compound  method  electronic DOS in a window of about ±0.2 eV centered on the Fermi energy [states/eV per atom]  mean magnitude of the group velocity on the Fermi surface [10⁵ m/s]
1T-titanium diselenide  PBEsol  0.326  4.286